Within r²SCAN+rVV10, a surface Ru atom (bonded to H and 9 Ru, and to S of the adsorbate; 0.1 Å above the adsorbate-free surface's top heavy atom) beside reacted HexSH (split into C6H13S (on Ru) and H (on Ru)) on bare Ru(0001) (coverage 0.99 per nm²) (remark: other products may be lower) is found to have an internuclear distance of the ruthenium-hydrogen bond of 1.83 Å, a shortest Ru-Ru bond distance of 2.62 Å, a longest Ru-Ru bond distance of 2.78 Å and a bond length between surface Ru and adsorbate S of 2.30 Å.